First-principles data

- V₂MoO₈ in P2₁/m, #11: hybrid DFT (HSE06) calculated band gap 3.0 eV
- ZrTiCr₂SnGe in Pmc2₁, #26: DFT (r2SCAN) calculated band gap 0.0 eV
- Pd₂Sn₂S₁₅ in P1, #1: r²SCAN+rVV10 calculated band gap 0.9 eV
- Co₂RuSb₄ in I4/mmm, #139: r²SCAN+rVV10 calculated band gap 0.0 eV
- B2SO6 in C2: hybrid DFT (HSE06) calculated band gap 8.6 eV
- RbSrSi₂NH₆F₂₂ in P1, #1: hybrid DFT (HSE06) calculated band gap 6.8 eV
- Y₂Mn₂Te₅ in C2/m, #12: r²SCAN+rVV10 calculated band gap 0.7 eV
- Pr5As2O10Cl in C2/m: r²SCAN+rVV10 (remark: 4f levels left out) calculated band gap 3.5 eV
- Ni₂Sc₂O₅ in P2₁/c, #14: r²SCAN+U calculated band gap 3.3 eV
- Ba₅Fe₈Ru₂As₁₀ in I4/m, #87: DFT (r2SCAN) calculated band gap 0.0 eV
- HfTe₂O₅F₂ in Cmme, #67: HSE06+D3 calculated band gap 4.9 eV
- downeyite (selenious anhydride): hybrid DFT (HSE06) calculated band gap 5.1 eV
- BaIrO₄ in Pm, #6: hybrid DFT (HSE06) calculated band gap 1.4 eV
- AlGe3N5 in Pna21: DFT (r2SCAN) calculated band gap 3.0 eV
- K2O in P-62m: hybrid DFT (HSE06) calculated band gap 3.4 eV
- Ag₂MnCO₂F₆ in P-1, #2: hybrid DFT (HSE06) calculated band gap 3.6 eV